Compound	System	Method	Remark	Change on doping in the vacuum-level step (polarization's positive face minus polarization's negative face) [eV]
a free-standing (001) film of 6 cation layers cut from polar orthorhombic (Pca21) HfO2	polar axis c, 1×2 cell, with 2 × (OH⁻ added on the positive face and H⁺ added on the negative face), doped with 2 Dy for Hf and 1 O vacancy per 52 Å² cell, dopants in the outermost cation layer at the polarization's positive face	PBEsol on r2SCAN+rVV10 geometries	not checked against measurements; includes a lasting rearrangement of the host; sensitive to the arrangement of H	0.05